Computed values

PdCuSn4 in Fmmm, neutral Sn vacancy, 24-atom cell, from the pure elements by N12 (remark: doubtful: it includes the strain energy of another functional's geometry) → formation energy 1.20 eV
ordered Sn₀.₀₆₂₅Ge₀.₃₇₅Si₀.₅₆₂₅ in Pm, neutral hydrogen in an interstitial position, 32-atom supercell, elemental reference states by HSE06 (remark: doubtful: it includes the strain energy of another functional's geometry) → formation energy 1.76 eV
Al₅Ag₄Ni in Pm, neutral antisite nickel on the aluminum sublattice (site 1 of 5), 40-atom supercell, elemental reference states by r2SCAN (remark: doubtful: it includes the strain energy of another functional's geometry) → formation energy -0.40 eV
ordered Cd₀.₇₅Hg₀.₂₅Te in Pmm2, neutral tellurium monovacancy (next to 2 Cd and 2 Hg), 32-atom supercell, elemental reference states by PBEsol+D3 → formation energy 2.18 eV